Computed values

a shorted capacitor of wurtzite Al0.67Sc0.33N (0001) between Al(111) electrodes (8 cation planes thick, ordered alloy with zigzag chains of the rarer cation, fcc Al strained to fit the film, abrupt single-domain model, with 2/3 N added for each outermost cation at its top interface, polarized away from the top interface) was studied in PBEsol with a finer k-mesh on r2SCAN+rVV10 geometries (remark: not checked against measurements; an electrode reconstructed; an electrode reconstructed in the reference capacitor; includes any change in the interface's reconstruction), where its nitrogen addition energy measured from the stoichiometric interface, with an uncorrected N$_2$ reference at 0 K equals -2.25 eV per N added.